Simulation summary

Formula & Symmetry & System & Theory & Result & experiment \\
\hline
fcc elemental silver & - & - & PBE & bulk modulus B0 91 GPa & bulk modulus 102 GPa (fcc, 298 K, from elastic constants) \\
C₆Ge₂Pb₃Si & P31m & neutral carbon-on-germanium antisite defect (C_Ge), 36-atom supercell, elemental reference states & MACE-MPA-0 (machine-learned potential) & energy of formation 3.32 eV & - \\
AlB2-type MgB2 & P6/mmm & Al substituting for B, 1 in 16 & SevenNet-l3i5 (machine-learned potential) & energy of substitution 2.07 eV & - \\
CrB-type NiZr & - & (0 0 1) slab, d_slab = 10.0 Å & r²SCAN & D(E) averaged from about 0.2 eV below to about 0.2 eV above EF 0.770 states/eV per atom & - \\
Co2NiSi6 & P-3m1 & (11-20) surface, 5.7 Å film & PBEsol & electron work function 4.91 eV & - \\
NbS₂Se₂W & P6̄m2 & - & rev-vdW-DF2 & D(E) averaged from about 0.4 eV below to about 0.4 eV above EF 0.400 states/eV per atom & - \\
Hf₂N₅TiZr₂ & R3m & - & PBEsol & D(E) averaged from about 0.4 eV below to about 0.4 eV above EF 0.324 states/eV per atom & - \\
Ca₃La₃Pb₂ & R3̄m & - & SevenNet-l3i5 (machine-learned potential) & bulk modulus B0 32 GPa & - \\